Calculations on Si_P in GaP (charge 0, spin 1/2, about Cs symmetry, nucleus: P with 4 Ga at 2.36 to 2.39 Å, 3.82 Å from the atom with the most spin, mean of 2 alike) with HSE06 (remark: probably depends on the cell's size; sensitive to the k-mesh; the isotropic part lacks core polarization) yield an isotropic hfcc a(³¹P) of 25.6 MHz and a dipolar ³¹P hyperfine coupling T (A∥ = A_iso + 2T) of 21.5 MHz.
Calculations on the band of the symmetric N-H stretch of NH2 bonded to Si (2 modes per cell) at the reacting site after the step N-H* + HfCl4 → N-HfCl3* + HCl on SiO2(101) (α-cristobalite, 4.9 NH2/nm²) (1.6 nm² surface cell) with r2SCAN+rVV10 (remark: not checked against measurements; one of several forms of this termination; the product may have lower forms) yield an IR intensity per cell with the field normal to the surface of 11 km/mol.
Calculations on one HF molecule in glassy GeS2 (at one cell's lowest site, centred 3.04 Å from the nearest atom of the undisturbed glass, closest contacts H to S 2.14 Å and F to S 3.04 Å) with r2SCAN+rVV10 (remark: not checked against measurements; a learned potential made the glass) yield a ΔE_sol (free gas → dissolved state, negative if exothermic) of -0.50 eV and a zero-point correction to the dissolution energy of 0.05 eV.
With r2SCAN, we obtain for an H atom (neighbours In at 1.87 Å (which has 5 O), In at 1.96 Å (6 O); nearest O at 2.39 and 2.44 Å) at an O vacancy with one H 2.5 Å away (charge 0; as H on metal; the missing O was bonded to 1 In and 3 Ga; the metals nearest to the vacant site are Ga at 1.8 Å, Ga at 2.0 Å, Ga at 2.3 Å, In at 2.6 Å and Ga at 3.2 Å) in amorphous In-Ga oxide (In:Ga = 1:2) (remark: not checked against measurements; a learned potential made the glass; this form is never the stable one in HSE06) a ¹H Fermi contact hyperfine coupling of 51.9 MHz, a principal value of A(¹H) with the smallest magnitude of 49.3 MHz, a ¹H HFCC (intermediate-magnitude principal component) of 49.8 MHz and a strongest principal hyperfine coupling to the hydrogen-1 nucleus of 56.6 MHz.
Calculations on Sr- and Mo-codoped o-HfO2 (Pca2₁), Sr at 3.12% and Mo at 3.12% of the cation sublattice (zero stress, one Hf30SrMoO64 SQS supercell, best unconstrained minimum-energy path found for switching 32 f.u.) with HSE06 on r2SCAN+rVV10 geometries (remark: not checked against measurements) yield a polarisation switching barrier of 30.7 meV per formula unit.
With PBEsol ΔSCF on r2SCAN geometries, we obtain for the (Re_Mo + C_S) complex in molybdenite (MoS2) in P6_3/mmc (2H polytype, at the measured lattice, charge -1, atom: C with 1 Re at 1.97 Å and 2 Mo at 2.05 Å, part of the defect) (remark: such values missed their lab check) a C 1s binding energy minus that of carbon substituting for sulfur in charge state -2 of 0.65 eV.
With ωB97X-D3(BJ), we obtain for gaseous Cr(CO)4(PMe3)⁺ (quartet, cation of: tetracarbonyl(trimethylphosphine)chromium) (remark: a ground state's spin is unsure) a Hirshfeld charge q(Cr) of 0.27 e, a charge per CO ligand (Hirshfeld) of 0.08 e, a trimethylphosphine ligand Hirshfeld charge of 0.42 e, a Hirshfeld spin population on the Cr atom of 2.56, a Hirshfeld spin population on each CO ligand of 0.09 and a Hirshfeld ρ_spin(PMe3) of 0.08.
Calculations on the (Ta_Hf + Sr_Hf) complex in o-HfO2 in Pca2_1 (charge 0, spin 1/2, about C1 symmetry, nucleus: Ta with 7 O at 1.85 to 2.27 Å, part of the defect, 3.71 Å from the atom with the most spin) with HSE06 (remark: this charge is never the stable one; the electron may be partly the host's own) yield a spin density integrated over the atom's Voronoi cell of 0.000 electrons.
With RPBE, we obtain for diffusion of Au along the Cu(111)–TaN(0001) coincidence boundary, with N-terminated WC-type TaN (periodic interface cell with 4:3 surface cells, 30° between the lattices, TaN strain -0.6% × -0.6%) (remark: the same calculation in r2SCAN missed its lab check; an idealized interface) a segregation energy, E_seg, with respect to the most stable bulk site in Cu (negative for attraction) of -0.06 eV.
With r2SCAN, we obtain for the bound Br–vacancy pair, with the vacancy on the Al site, in RhAl in Pm-3m (remark: not checked against measurements; the small cell strains the interstitial, raising its energy) a log10 of the vacancy-to-host-atom ratio at which half of the bromine is trapped at 100 °C of -77.5, a log10 of the vacancy-to-host-atom ratio at which half of the bromine is trapped at 400 °C of -42.9 and a log10 of the vacancy-to-host-atom ratio at which half of the bromine is trapped at 800 °C of -26.9.
With r2SCAN, we obtain for an In atom (bonded to 6 O; 2.36 Å from the defect) at an O vacancy (charge +2; the missing O was bonded to 3 In and 1 Ga; nearest metals In at 2.4 Å, In at 2.4 Å, Ga at 2.5 Å, In at 2.6 Å and Ga at 3.1 Å) in indium gallium oxide (amorphous, 1 In per 1 Ga) (remark: such values missed their lab check, which had only other elements; a learned potential made the glass; includes a lasting rearrangement of the glass; the sign means little, as η is near 1) a ¹¹⁵In quadrupolar coupling constant C_Q of 329 MHz and an asymmetry parameter of the nuclear quadrupole interaction of 0.99.
With CCSD(T)//ωB97X-D3(BJ), we obtain for the gas-phase ion-pair formation e⁻ + BMe2(tBu) → BMe(tBu)⁺ + CH3⁻ + e⁻ (remark: not checked against measurements) a thermodynamic threshold energy at 0 K of 10.17 eV.
Calculations on Cu diffusion along the Σ13 (510)[001] symmetric tilt grain boundary in fcc Al with PBEsol (remark: the same calculation in r2SCAN missed its lab check; may depend on the cell's width) yield a migration energy of the Cu interstitial or interstitialcy along [1-50] of 1.37 eV.
Calculations on the (O_N + Li_Ga) complex in GaN (charge +1, spin 1, about C1 symmetry, nucleus: N with 3 Ga at 1.90 to 1.92 Å and 1 Li at 1.94 Å, 3.35 Å from the atom with the most spin) with HSE06 yield a principal component of A(¹⁴N) with the smallest absolute value of 1.40 MHz, a ¹⁴N A-tensor eigenvalue of intermediate magnitude of 2.07 MHz, a largest-magnitude principal component of the nitrogen-14 hyperfine interaction of 7.80 MHz and a core-polarization correction to the ¹⁴N Fermi-contact hyperfine coupling of -2.27 MHz.
With optB88-vdW//rev-vdW-DF2, we obtain for CHCHCCHC(ads) → CHCHCCC(ads) + H(ads) on CoSi2(110) with mixed Co/Si termination (remark: not checked against measurements) a reaction energy at infinite separation of the adsorbed species of 0.56 eV.
Calculations on the etch step (*N)3Si(OH) + H2O(g) → (*N)2Si(OH)2 + *NH (H2O breaking the Si-N back bond) on amorphous Si3N4 with 4.3 NH2 and 4.3 NH per nm² (at the Si that starts bonded to O at 1.65, N at 1.73, N at 1.78 and N at 1.79 Å, whose 1.79 Å bond breaks, 1.16 nm² cell) with rev-vdW-DF2//r2SCAN+rVV10 (remark: r2SCAN+rVV10 missed its lab check on barriers; its edge-sharing tetrahedra may be unusually reactive; one patch of a glass that a learned potential made; one site of one small amorphous model; the surface is metastable, as it has a lower form) yield an activation barrier relative to the adsorbed reactants of 0.97 eV, an energy of the transition state with respect to the infinitely separated reactants of 0.17 eV and an energy barrier for the reverse reaction of 1.69 eV.
With r2SCAN+rVV10//rev-vdW-DF2, we obtain for the reaction CH3CH2OH* → CH3CHOH* + H* on Ru(0001) precovered with 1.3 cod per nm² (1.59 nm² cell, cod: 1,5-cyclooctadiene) (remark: not checked against measurements) a reaction energy at infinite separation of the adsorbed species of -0.25 eV.
With HSE06, we obtain for titanium-site vanadium in anatase (TiO2) (charge -1, spin 1, about C2v symmetry, nucleus: V with 6 O at 1.93 to 2.07 Å, part of the defect and with the most spin) (remark: not checked against measurements) a ⁵¹V quadrupolar coupling constant of 8.90 MHz and a nuclear quadrupole coupling asymmetry η of 0.15.
With r2SCAN, we obtain for the bound Ar–vacancy pair, with the vacancy on the Ta site, in TaN in P-6m2 (6 N and 8 Ta around the argon atom) (remark: rough, from a coarse k-mesh) a relaxation volume ΔV_rel of 5.9 Å3.
Calculations on a recoiling N atom in BN in F-43m (bonded to 4 B, 184-atom cell at 0 K, kicked along [-0.08 -1 -0.75], 33° from pointing at a bonded neighbour, on a line that passes 0.4 Å from the N atom 2.5 Å ahead) with r2SCAN molecular dynamics yield a peak kinetic energy of any non-PKA atom (11.9 eV recoil) of 2.1 eV, a peak kinetic energy of any non-PKA atom (17.2 eV recoil) of 3.0 eV, a peak kinetic energy of any non-PKA atom (20.6 eV recoil) of 3.6 eV, a peak kinetic energy of any non-PKA atom (24.8 eV recoil) of 4.3 eV, a peak kinetic energy of any non-PKA atom (29.7 eV recoil) of 5.0 eV and a peak kinetic energy of any non-PKA atom (32.6 eV recoil) of 5.3 eV.
Calculations on the (Zr_Ga + Li_Ga) complex in beta-Ga2O3 in C2/m (charge 0, spin 1/2, on the Ga site with 4 O at a mean 1.84 Å and the Ga site with 6 O at a mean 2.00 Å, about C1 symmetry, nucleus: Ga with 4 O at 1.83 to 1.86 Å, 3.29 Å from the atom with the most spin) with HSE06 yield a CQ(⁶⁹Ga) of 16.8 MHz, a nuclear quadrupole coupling asymmetry η of 0.60, a spin density integrated over the atom's Voronoi cell of -0.002 electrons, an atomic s spin population ρs (PAW sphere) of -0.001 electrons, a spin-up minus spin-down p occupation in the atom's PAW sphere of -0.002 electrons and a d-orbital spin population in the atom's PAW sphere of 0.001 electrons.
With LAK on r2SCAN geometries, we obtain for a Ga atom (bonded to 5 O; to 4 O without the defect; 2.87 Å from the defect) at interstitial H (charge -1; as H on metal; nearest metals Zn at 1.6 Å, Ga at 1.9 Å, Ga at 2.9 Å, Ga at 2.9 Å and Ga at 3.0 Å) in gallium zinc oxide (amorphous, 2 Ga per 1 Zn) (remark: such values missed their lab check; a learned potential made the glass; usually not the lowest form at this charge) a nuclear quadrupole coupling constant C_Q of ⁷¹Ga of 11.6 MHz.
Calculations on aqueous Si-O bond scission in Si(OSiH3)(CH3)2-OSiH3 (low-k OSG cluster model) by 2 HF (direct mechanism with no adduct intermediate, 3 additional explicit waters, preformed etchant complex at 1 mol/L) with PBE0-D3(BJ)/SMD//B3LYP-D4 (remark: this method missed its lab check) yield a reactant-complex free energy at 25 °C, referenced to the free reactants of 28.5 kJ/mol, a transition-state free energy at 25 °C for silicon–fluorine bond formation, silicon–oxygen bond cleavage and 5 hydrogen transfers, referenced to infinitely separated reactants of 82.9 kJ/mol and a ΔG(separated reactants → product complex) at 25 °C of 23.9 kJ/mol.
Calculations on an extra Ga atom in amorphous Ta50N32O18 (relaxed from the largest voids, mean over sites) with PBEsol on r2SCAN geometries (remark: the same calculation in r2SCAN missed its lab check; a learned potential made the glass; a lower path may be missing; single hops understate the barrier to diffusion) yield an activation energy of the lowest-barrier elementary jump of 1.56 eV and a solution energy at the easiest hop's saddle against bulk Ga of 2.16 eV.